First-principles data

Q: What does SOGGA give for LaAu2Cu2 in I4/mmm, No. 139?
A: The energy of formation is -0.31 eV per atom.

Task: estimate the DFT-r2SCAN result for B5N3PAs in Imm2, No. 44.
Answer: energy of formation -0.34 eV per atom

Task: estimate the PET-OMat-S (machine-learned potential) result for KYSeS in C2/m.
Answer: energy of formation -1.80 eV per atom

Q: What does SCAN+rVV10 give for Pb2CdI6 in P-31m, No. 162?
A: The energy of formation is -0.89 eV per atom.

Q: What does rev-vdW-DF2 give for AlB4N5 in I-4 (remark: doubtful: it includes the strain energy of another functional's geometry)?
A: The energy of formation is -1.23 eV per atom.

Q: What does DFT-r2SCAN give for CaAgInSe3 in Cm?
A: The energy of formation is -1.00 eV per atom.

Task: estimate the PET-OMAD-S (machine-learned potential) result for Sr2BaBN3 in P4/mmm.
Answer: energy of formation -0.93 eV per atom

Task: estimate the vdW-DF-cx result for TiRuAl2 in F-43m, No. 216 (remark: doubtful: it includes the strain energy of another functional's geometry).
Answer: energy of formation -0.55 eV per atom

Task: estimate the optB88-vdW result for Ca4CdAs in P4/mmm, No. 123.
Answer: energy of formation -0.61 eV per atom

Task: estimate the DFT (LDA) result for SnGeSi4 in Imm2.
Answer: energy of formation 0.09 eV per atom

Task: estimate the SCAN+rVV10 result for Zn2La2CuAgP4 in Cm (remark: doubtful: it includes the strain energy of another functional's geometry).
Answer: energy of formation -0.84 eV per atom

Q: What does rVV10 give for manganese metasilicate (MnSiO3) in Pmma, No. 51 (remark: not the ground state)?
A: The energy of formation is -2.21 eV per atom.
Experiment gives MnSiO3 (rhodonite, P-1) a formation enthalpy of -2.738 eV/atom (298.15 K).

Q: What does DFT-PBEsol give for Ag2InBSe4 in I-4, No. 82?
A: The energy of formation is -0.21 eV per atom.

Task: estimate the DFT-PBEsol result for silver aluminum sulfide (AgAlS2) in R-3m, No. 166.
Answer: energy of formation -0.75 eV per atom

Q: What does DFT-PBEsol give for LiHfNO in Pmmn, No. 59 (remark: doubtful: two programs disagree under PBEsol)?
A: The energy of formation is -2.23 eV per atom.

Q: What does PET-MAD-S 1.6 (machine-learned potential) give for Ru7Rh in Cmm2, No. 35?
A: The energy of formation is 0.01 eV per atom.

Task: estimate the PET-OMat-S+D3(BJ) (machine-learned potential) result for Cd8S3Se5 in R3m.
Answer: energy of formation -0.59 eV per atom

Q: What does DFT (LDA) give for Hf2Ti2Al3 in P6/mmm, No. 191?
A: The energy of formation is -0.42 eV per atom.

Task: estimate the r²SCAN+rVV10 result for Sr2Ir2ZnCd3 in Pm, No. 6.
Answer: energy of formation -0.17 eV per atom

Task: estimate the DFT (LDA) result for YZnSbS in R-3m, No. 166 (remark: doubtful: it includes the strain energy of another functional's geometry).
Answer: energy of formation -1.09 eV per atom

Q: What does DFT-r2SCAN give for HfZr2 in I4/mmm, No. 139?
A: The energy of formation is 0.06 eV per atom.

Q: What does vdW-DF-cx give for TaHfSi2P2 in P4mm (remark: doubtful: it includes the strain energy of another functional's geometry)?
A: The energy of formation is -0.78 eV per atom.

Q: What does DFT-PBEsol give for BaSrCdF6 in Imm2, No. 44?
A: The energy of formation is -3.30 eV per atom.

Task: estimate the WC result for Be2Zn2SeS3 in C2, No. 5 (remark: doubtful: it includes the strain energy of another functional's geometry).
Answer: energy of formation -0.90 eV per atom